Simulation summary

diamond cubic Si (space group Fd-3m), (111) surface, 9.4 Å film, hydrogen-capped by SevenNet-0 (machine-learned potential) -> γ (relative to bulk and molecular H2) -0.035 J m⁻²
RhSn (space group P213), (001) surface, 5.1 Å film by optB88-vdW (remark: doubtful: it includes the strain energy of another functional's geometry) -> specific surface energy 0.91 J m⁻²